When PtIrCu2 (Fm-3m, No. 225) is calculated with MACE-MPA-0 (machine-learned potential), the shear modulus (Hill average) is 46.67 GPa, the Young's modulus (Hill average) is 130.3 GPa, the elastic constant C11 is 216.5 GPa, the elastic constant C12 is 205.6 GPa, the elastic constant C44 is 130.6 GPa and the Poisson's ratio (Hill average) is 0.396.
We ran DFT-PBEsol on Ba3Au2Cd2As4 (P-3m1) and found that its shear modulus (Hill average) is 31.46 GPa, its Young's modulus (Hill average) is 79.54 GPa, its elastic constant C11 is 114.8 GPa, its elastic constant C12 is 41.80 GPa, its elastic constant C13 is 30.78 GPa and its elastic constant C33 is 80.40 GPa.
When Nb2Ru (I4/mcm, No. 140) is calculated with MACE-MPA-0 (machine-learned potential), the shear modulus (Hill average) is 53.37 GPa, the Young's modulus (Hill average) is 147.6 GPa, the elastic constant C11 is 285.8 GPa, the elastic constant C12 is 188.4 GPa, the elastic constant C13 is 162.3 GPa and the elastic constant C33 is 290.9 GPa.
We ran DFT-PBEsol on Ti2As3S (P4mm, No. 99) and found that its shear modulus (Hill average) is 57.86 GPa, its Young's modulus (Hill average) is 150.0 GPa, its elastic constant C11 is 180.1 GPa, its elastic constant C12 is 119.8 GPa, its elastic constant C13 is 64.16 GPa and its elastic constant C33 is 245.9 GPa.
When Na2ThAs2 (P-3m1, No. 164) is calculated with PET-OMat-S (machine-learned potential), the shear modulus (Hill average) is 26.79 GPa, the Young's modulus (Hill average) is 66.25 GPa, the elastic constant C11 is 93.12 GPa, the elastic constant C12 is 27.16 GPa, the elastic constant C13 is 25.61 GPa and the elastic constant C33 is 50.42 GPa.
We ran PET-OMat-S (machine-learned potential) on Fe2Mn2Al (R-3m, No. 166) and found that its shear modulus (Hill average) is 77.10 GPa, its Young's modulus (Hill average) is 197.6 GPa, its elastic constant C11 is 301.3 GPa, its elastic constant C12 is 85.42 GPa, its elastic constant C13 is 65.75 GPa and its elastic constant C33 is 319.4 GPa.
When Cd7S2Se3Te2 (R3m, No. 160) is calculated with PET-OMAD-S (machine-learned potential), the shear modulus (Hill average) is 13.98 GPa, the Young's modulus (Hill average) is 38.30 GPa, the elastic constant C11 is 72.23 GPa, the elastic constant C12 is 38.95 GPa, the elastic constant C13 is 35.21 GPa and the elastic constant C33 is 79.45 GPa.
When KRbTlI3 (C2/c) is calculated with PET-MAD-S 1.6 (machine-learned potential), the shear modulus (Hill average) is 6.01 GPa, the Young's modulus (Hill average) is 15.45 GPa, the highest zone-centre vibration of the computed cell is 112.3 cm⁻¹, the energy of mixing from K2TlI3 and Rb2TlI3 in the Immm structure is 1.793 meV/atom, the Poisson's ratio (Hill average) is 0.285 and the longitudinal speed of sound in a polycrystal is 2.168 km/s.
When Hf3TiC4 (Pmmm, No. 47) is calculated with PET-OMat-S (machine-learned potential), the shear modulus (Hill average) is 162.0 GPa, the Young's modulus (Hill average) is 394.2 GPa, the Poisson's ratio (Hill average) is 0.217, the longitudinal speed of sound in a polycrystal is 6.404 km/s, the transverse speed of sound in a polycrystal is 3.850 km/s and the elastic Debye temperature is 553.9 K.
When L12 Pd3Sn (Pm-3m) is calculated with DFT-PBEsol, the shear modulus (Hill average) is 67.19 GPa, the Young's modulus (Hill average) is 179.2 GPa, the elastic constant C11 is 245.8 GPa, the elastic constant C12 is 146.2 GPa, the elastic constant C44 is 82.11 GPa and the Poisson's ratio (Hill average) is 0.334.
We ran EAM (force field) on TiFe4Au (F-43m) and found that its shear modulus (Hill average) is 78.30 GPa, its Young's modulus (Hill average) is 206.6 GPa, its elastic constant C11 is 280.3 GPa, its elastic constant C12 is 145.6 GPa, its elastic constant C44 is 86.57 GPa and its highest zone-centre vibration of the computed cell is 426.9 cm⁻¹.
When Co2Ni4Pt3 (C2/m) is calculated with PET-OMat-S (machine-learned potential), the shear modulus (Hill average) is 98.53 GPa, the Young's modulus (Hill average) is 256.0 GPa, the highest zone-centre vibration of the computed cell is 277.0 cm⁻¹, the energy of mixing from Ni2Pt and Co2Pt in the P-3m1 structure is -6.244 meV/atom, the Poisson's ratio (Hill average) is 0.299 and the longitudinal speed of sound in a polycrystal is 5.031 km/s.
When In2SSe2 (Imm2) is calculated with DFT-PBEsol, the shear modulus (Hill average) is 13.38 GPa, the Young's modulus (Hill average) is 33.89 GPa, the Poisson's ratio (Hill average) is 0.266, the longitudinal speed of sound in a polycrystal is 2.881 km/s and the transverse speed of sound in a polycrystal is 1.626 km/s.
We ran SevenNet-0+D3(BJ) (machine-learned potential) on BaTiN2 (I-42d) and found that its shear modulus (Hill average) is 26.88 GPa, its Young's modulus (Hill average) is 73.51 GPa, its elastic constant C11 is 175.4 GPa, its elastic constant C12 is 70.04 GPa, its elastic constant C13 is 81.76 GPa and its elastic constant C33 is 84.32 GPa.
We ran PET-OMAD-S (machine-learned potential) on In3Ga2N5 (R3m, No. 160) and found that its shear modulus (Hill average) is 62.16 GPa, its Young's modulus (Hill average) is 163.1 GPa, its elastic constant C11 is 238.0 GPa, its elastic constant C12 is 98.15 GPa, its elastic constant C13 is 84.45 GPa and its elastic constant C33 is 294.8 GPa.
When HgCd4SSe4 (R3m, No. 160) is calculated with PET-OMAD-S (machine-learned potential), the shear modulus (Hill average) is 14.45 GPa, the Young's modulus (Hill average) is 39.71 GPa, the elastic constant C11 is 76.98 GPa, the elastic constant C12 is 42.57 GPa, the elastic constant C13 is 37.86 GPa and the elastic constant C33 is 82.03 GPa.